Calculated properties

* VPdNi4 (F-43m), zinc substitutional on palladium, on 1 of 4 sublattice sites: PET-OMat-S (machine-learned potential) ΔE_sub -0.09 eV
* FeCo8 (I4/mmm), (1 0 0) face, 7.4-Å-thick slab: PBEsol+DMFT largest long-lived d-shell local moment in the paramagnetic state 1.655 μ_B, largest unscreened (instantaneous) d-shell local moment 2.323 μ_B, quasiparticle mass renormalisation 2.825
* Pt4Au5 (I4/mmm), neutral hydrogen interstitial, 27-atom supercell: GGA-PBEsol density of electronic states g(E) within roughly 0.4 eV on either side of the Fermi level 0.699 states/eV per atom
* In2GaPSb2 (I-4m2): PET-MAD-S 1.6 (machine-learned potential) elastic stiffness c44 34.87 GPa, VRH Poisson's ratio 0.283, empirically predicted hardness HV 3.886 GPa, aggregate compressional wave velocity VP 3.987 km s⁻¹, vt (polycrystal) 2.194 km s⁻¹, Debye temperature ΘD from the average sound velocity 235.1 K
* ScO2 (C2/m), arsenic substitutional on oxygen (next to 4 Sc), on 1 of 16 sublattice sites: r²SCAN ΔE_sub 5.68 eV
* Ni2Si (P-62m), (10-10) face, 22.1-Å-thick slab: GGA-PBEsol surface energy 2.37 J/m^2
* SrCuInSe3 (P21/m), (0 0 1) face, 17.0-Å-thick slab: HSE calculated minimum direct band gap 1.001 eV
* ordered GaSe0.5S0.5, arsenic substitutional on sulfur in a sheet, on 1 of 8 sublattice sites: GGA-PBEsol total spin moment per cell 1 μ_B, largest atomic spin magnetic moment 0.223 μ_B
* InGa5PAs5 (Pm), neutral fluorine interstitial, 24-atom supercell: SCAN+rVV10 calculated width of the largest electronic gap close to EF 0.651 eV, calculated E_LUMO − E_HOMO 0.000 eV
* hcp Co, (0001) face, 9.9-Å-thick slab: LDA (VWN) net magnetization 1.59 μ_B/atom
* Mn7Fe9 (Pm-3m), rhenium substitutional on manganese (site 3 of 3), on 1 of 14 sublattice sites: GGA-PBEsol length of lattice vector a 5.576 Å, average of the 8 shortest interatomic distances from the doping site 2.454 Å, ΔV_atom/V_atom 1.461 %
* V3Mo2Ru (Cmmm): SG4 (remark: doubtful: it includes the strain energy of another functional's geometry) formation energy per atom -0.22 eV per atom